Computed values

compound & theory & remark & energy barrier measured from the isolated adsorbed reactants [eV] \\
\hline
elementary step H$_2$O* + I* → HI* + OH* on Ru(0001) & RPBE//rev-vdW-DF2 & - & 1.98 \\
surface step Mo(CH$_2$CHCH$_2$)* + H* → Mo* + CH$_3$CHCH$_2$* on a Mo(110) surface & rev-vdW-DF2 & this method missed its lab check & 1.21 \\